At the PBEsol on HSE06 geometries level, S_N-Zr_Al in AlN (charge +1, spin 1/2, about Cs symmetry, nucleus: S with 3 Al at 2.20 Å and 1 Zr at 2.44 Å, part of the defect, 2.44 Å from the atom with the most spin) shows a CQ(³³S) of 2.67 MHz and a N↑ − N↓ in the atom's Voronoi cell of 0.070 electrons.
According to r²SCAN, mode I cleavage on (101) in TiO2 in I41/amd (anatase structure, cut between atomic planes 1.18 Å apart, with O outermost on both sides) (remark: not checked against measurements; may depend on the slab's thickness) has a relaxed W_sep (1×1 cell, total for the two surfaces) of 1.393 J/m².
At the r2SCAN+rVV10//rev-vdW-DF2 level, HCOOH* → COOH* + H* on acac-precovered Ir(111) (3.1 acac/nm²) (1.61 nm² cell, acac: acetylacetonate) (remark: the same calculation in rev-vdW-DF2 missed its lab check on clean surfaces' barriers; the layer rearranges into a lower form than its reference; the layer has a lower arrangement that the search missed; counts from the reactant's rearranged layer; the top may be too high, as its layer is in a higher form than the reactant's; the search may have missed a lower arrangement of the layer) shows a forward activation barrier from the adsorbed reactant of 0.43 eV.
At the BEEF-vdW on rescaled rev-vdW-DF2 geometries level, substitutional Rh at the Si site 2.6 Å below the Si-terminated (011) surface of MnP-type RhSi (axes b < a < c) (remark: the same calculation in rev-vdW-DF2 missed its lab check on pure metals) shows a substitution energy of Rh for Si relative to bulk Rh and bulk Si of 2.89 eV and an E_seg (vs. equivalent site 4.2 Å deep, negative when this site is preferred) of -0.27 eV.
According to HSE06 on r2SCAN geometries, a Zn atom (neighbours O at 1.90 and 1.95 Å; nearest metal Ga at 2.82 Å; 1.78 Å from the defect) at an O vacancy with one H 3.4 Å away (charge 0; as H on metal; the missing O was bonded to 1 Ga and 3 Zn; the metals nearest to the vacant site are Zn at 1.8 Å, Ga at 1.8 Å, Zn at 2.9 Å, Zn at 3.4 Å and Zn at 3.4 Å) in amorphous 1:1:2 indium-gallium-zinc oxide (remark: a learned potential made the glass; this form is never the stable one in HSE06) has an integrated s spin density within the atom's PAW sphere of 0.063 electrons, a p component of the local spin magnetization in the PAW sphere of 0.057 electrons and a l = 2 spin population in the atom's PAW augmentation sphere of 0.014 electrons.
At the LAK ΔSCF on r2SCAN geometries level, an N atom (bonded to 1 N at 1.40 Å and 3 Ti at 2.00 to 2.08 Å; bonded to the added N; in the electrode's outer plane) at interstitial N (in the electrode's outer plane) in a stack of TiN(001)/m-HfO2(010)/TiN(001) stack with 7.5 extra O atoms per nm² (remark: atoms' shifts narrowly missed their lab check; one small model of the interface; includes a wider rearrangement of the stack) shows a N 1s binding energy shift with respect to the same atom without the defect of 1.20 eV.
According to PBEsol, perovskite BaTiO3 with 4 La for Ba and 4 Ga for Ti in 8 formula units (one quasi-random cell, stress-free, space group Cc, pseudocubic axes a ≤ b ≤ c) (remark: not checked against measurements; includes local shifts around the defects) has a mean Ti polar displacement ⟨ua⟩ of 0.011 Å, a mean polar displacement Δ_Ti along b of 0.011 Å and a mean polar displacement Δ_Ti along c of 0.040 Å.
According to ωB97M-V//ωB97X-D3(BJ), the gas-phase ion-pair formation e⁻ + Hf(vinyl)(NMe2)3 → Hf(NMe2)3⁺ + C2H3⁻ + e⁻ (remark: not checked against measurements) has a reaction threshold energy from thermochemistry at 0 K of 8.50 eV.
According to r2SCAN + dilute-defect thermodynamics, MoSi2 in I4/mmm (0.2 at.% excess Mo) (remark: this method missed its lab check on diffusion in compounds; a lower path may exist; may not be converged with the cell's size) has a Q_eff ⊥ c (300 °C, Si antisite-vacancy pair, formation + migration) of 17.55 eV and a basal-plane apparent activation energy for diffusion by the Mo interstitial mechanism at 300 °C, formation plus migration of 7.27 eV.
According to a collision-limit estimate on r2SCAN-D4//PBE0-D3(BJ), the gas-phase reaction YCl2(OMe) → YCl2 + OMe (remark: not checked against measurements) has an upper bound on log10(k∞/s⁻¹) at 200 °C of -33.8, an upper bound on log10(k∞/s⁻¹) at 300 °C of -24.7 and an upper bound on log10(k∞/s⁻¹) at 400 °C of -18.3.
According to HSE06 on r2SCAN geometries, a Ga atom (bonded to 4 O; 3.99 Å from the defect) at interstitial H (charge -1; as H on metal; nearest metals Zn at 1.6 Å, Zn at 1.7 Å, Ga at 2.7 Å, Zn at 3.0 Å and Ga at 3.5 Å) in amorphous Ga-Zn oxide (Ga:Zn = 1:2) (remark: such values missed their lab check; a learned potential made the glass; usually not the lowest form at this charge; includes a lasting rearrangement of the glass) has a nuclear quadrupole coupling constant C_Q of ⁷¹Ga of 18.8 MHz.
At the r2SCAN+rVV10 level, the band of the Hf-O stretch of OH bonded to Hf (mixed with the bend of OH bonded to Hf; 2 modes per cell) at the reacting site before the step O-H* + HfCl4 → O-HfCl3* + HCl on amorphous HfO2 slab bearing 6.7 OH per square nanometer of surface (1.2 nm² cell) (remark: such values missed their lab check in r2SCAN+rVV10; one small patch, and a learned potential made the glass) shows a harmonic vibrational frequency (intensity-weighted average) of 567 1/cm.
According to r2SCAN on r2SCAN+rVV10 geometries, an O atom (bonded to C, and to Pt of the surface; accepting an H bond from O) of intact adsorbed hexafluoroacetylacetone (enol) on bare Pt(111) slab (coverage 0.94 per nm²) has a Bader effective charge of oxygen in the ground state of -1.04 e, a final-state Bader charge of O, including the core-hole charge of -0.70 e and a change in adsorbate Bader electron population from the ground state to the core-hole state (overestimates electron transfer) of 0.74.
At the RPBE level, Si2H6 on pristine TiN(111) with an outermost Ti layer (coverage 1.08 per nm², reacted: split into Si2H3 (on Ti) and 3 × H (on Ti), 3 Si-H bonds opened) (remark: the same calculation in r2SCAN+rVV10 missed its lab check; the slab's magnetism is unchecked; other products may be lower) shows an adsorption energy with surface reaction, referenced to the gas-phase molecule (exothermic negative) of -5.98 eV.
At the r²SCAN level, the recoil ejection of AlBr2 from the surface of initially clean Al(111) with 10.9 Br atoms added per nm² (kick along the outward normal to the group AlBr2 as a whole, which has 2 Al-Br bonds to the surface and whose Al lies 2.06 Å below the highest atom, 0.83 nm² cell at 0 K) shows a ⟨d(Al-Br)⟩ to the surface before the kick of 2.37 Å, a group-internal mean Al–Br bond length, pre-kick of 2.25 Å, a net Bader (AIM) charge on the group in the pre-recoil state of 0.77 e, a pre-recoil Bader charge QB of the Al that receives the kick of 2.28 e and an average net atomic charge (Bader) per Br atom bonded to it before the recoil is applied of -0.80 e.
According to r2SCAN+rVV10//rev-vdW-DF2, the reaction Ru(CH2CHCHCH2)(PhEt)* → Ru(cyclo[C(CH2CH2)CHCHCHCHCH])(CH2CHCHCH2)* + H* on Ru(10-15) precovered with 1.2 PhEt per nm² (1.69 nm² cell, PhEt: ethylbenzene) (remark: the same calculation in rev-vdW-DF2 missed its lab check on clean surfaces' barriers; the barrier may be too high, as the path starts above the reactants' lowest state; it binds differently on the clean surface) has a ΔETS relative to the clean surface (gas-phase reference for both) of -0.17 eV.